{"compound": "adsorbate-free Si(111) (2×2) surface with adatoms and rest atoms", "system": "Cl atom (in ClH2Si; bonded to Si) of reacted SiH2Cl2 (split into ClH2Si (on Si) and Cl (on Si)), at a coverage of 0.65/nm²", "method": "r2SCAN on r2SCAN+rVV10 geometries", "remark": "the real surface's full reconstruction is left out; other products may be lower", "Bader charge of Cl (ground state) [e]": -0.77, "Bader charge of Cl (with the core hole, counting its charge) [e]": -0.01, "adsorbate's gain of Bader electrons with the core hole (which overstates the charge transfer)": 0.50}